Q: What does r2SCAN meta-GGA give for CaRh₂ZnP (#129)?
A: The volume is 16.4 Å³/atom.

Q: What does r²SCAN+U give for CuVO₄ (#15)?
A: The volume is 14.9 Å³/atom.

Task: estimate the r2SCAN meta-GGA result for Ta₄Ru₃Pd₂ (#139).
Answer: volume 15.9 Å³/atom

Task: estimate the HSE06 hybrid DFT result for olivine-type calcium thiosilicate.
Answer: volume 24.9 Å³/atom